Computed values

NbScC2 [R-3m, #166], (11-20) surface, d_slab = 8.0 Å by r2SCAN => surface energy γ 3.18 J m⁻²
CdMg3 [Pm-3m, #221] by SevenNet-0 (machine-learned potential) => atomic volume 22.1 A^3/atom
hafnium orthosilicate (HfSiO4) [I41/amd, #141], (110) surface, d_slab = 7.0 Å by PBE => surface energy γ 1.21 J m⁻²
Al4PAs3 [Pmm2, #25] by PBEsol => atomic volume 22.3 A^3/atom
r-boron nitride [R3m, #160], isolated sheet, 3 layers thick by rev-vdW-DF2 (remark: doubtful) => valence band maximum below the vacuum level 6.04 eV
Mo2W [P-3m1, #164], (10-10) surface, d_slab = 15.4 Å by LDA => calculated energy band gap 0.00 eV
NbNO [C2/m, #12] by PBEsol => Nb–neighbour distance averaged over the 6 closest atoms 2.054 Å
rhombohedral TaBiBa2O6, Hf incorporated on the Bi sublattice (Hf(Bi)), sublattice concentration 1/4 by PBE (remark: doubtful) => substitutional energy -4.81 eV
ZnMg2O3 [C2/m, #12], (100) surface, d_slab = 12.8 Å by HSE06@PBE => calculated smallest direct gap 4.219 eV
hafnium nitride chloride (HfNCl), Zr incorporated on the Hf sublattice (Zr(Hf)) in a sheet, sublattice concentration 1/8 by LDA => conduction band minimum below the vacuum level 4.81 eV
Pd3Ti2 [Cmcm, #63], (001) surface, d_slab = 6.8 Å by PBE => mean density of states in a window of roughly ±0.2 eV centred on EF 0.980 states/eV per atom
SnGe2SeTe2 [P3m1, #156] by PBE => ΔEf -0.20 eV per atom
AlGa2In2P5 [Cm, #8], (010) surface, d_slab = 4.0 Å by PBEsol => average distance from each atom to its closest neighbor 2.334 Å, slab thickness between the outermost nuclei 2.716 Å, minimum atomic pair distance r_min 2.282 Å
beta-aluminium fluoride by HSE06@PBE => calculated largest gap near EF 9.704 eV, calculated occupied-unoccupied gap 9.704 eV [experiment: AlF3 (R-3c): band gap = 11.0 eV (approximate value)]
HfTi2CN2 [I4/mmm, #139] by MACE-MPA-0 (machine-learned potential) => atomic volume 10.6 A^3/atom
Ni6Pt2GeSi3 [Pm, #6], neutral vacant Si site (Va(Si)) (site 2 of 3), 24 atoms per supercell, pure elements as reference by r2SCAN (remark: doubtful: it includes the strain energy of another functional's geometry) => E_form 2.08 eV